Within LAK on r²SCAN geometries, an O atom (bonded to 1 In, 1 Ga and 2 Zn; 3.48 Å from the defect) at interstitial H (charge +1; as a hydroxyl; nearest metals Ga at 2.5 Å, Ga at 2.6 Å, Zn at 2.6 Å, In at 2.7 Å and Ga at 2.9 Å) in low-density amorphous InGaZnO4 (5.24 g/cm³) (remark: such values missed their lab check; a learned potential made the glass; the sign means little, as η is near 1) is found to have an electric quadrupole coupling constant C_Q of the O-17 nucleus of 3.04 MHz.